Calculated properties

## C2CrHfN2Ti2 [Cm], ordered Cm structure with 42% unlike-atom pairs
MS1 results
remark: doubtful: it includes the strain energy of another functional's geometry
E − E(Cm order, 29% unlike pairs): -15.71 meV per atom